Simulation summary

| Crystal | System | Functional | Remark | Quadrupole coupling C_Q of ¹⁷O [MHz] | Field-gradient asymmetry η |
|---|---|---|---|---|---|
| amorphous InGaZnO4 generated with a cooling rate of 270 K/ps | O atom (bonded to 3 In and 1 Zn; 2.99 Å from the defect) at an O vacancy holding one H (charge -1; as H on metal; the missing O was bonded to 2 In, 1 Ga and 1 Zn; nearest metals Ga at 1.8 Å, Zn at 1.9 Å, In at 2.3 Å, In at 3.5 Å and In at 3.6 Å) | r2SCAN | such values missed their lab check; a learned potential made the glass; metals trap two of the electrons, and in HSE06 such forms are almost never as stable as charge +1; includes a lasting rearrangement of the glass | 3.65 | 0.59 |